[HISS] BaO3Ti in P2_1/m, monoclinic, (001) slab, film thickness 6.3 Å: computed smallest direct gap = 5.989 eV; vs expt.: bulk BaO3Ti (tetragonal, P4mm): smallest direct gap = 3.13 eV (single crystal, 298 K, from k^2 extrapolation, optical absorption edge)